Computed values

We ran TM on Al substituting for Zn (site 1 of 3) in HgZnTe2 (P1) (1 in 6) (remark: doubtful: it includes the strain energy of another functional's geometry) and found that its substitution energy is 0.77 eV.